[LAK] AgInSeS [Pm] (remark: doubtful: it includes the strain energy of another functional's geometry): energy of mixing from AgInS2 and AgInSe2 in the Pmn21 structure = 4.697 meV/atom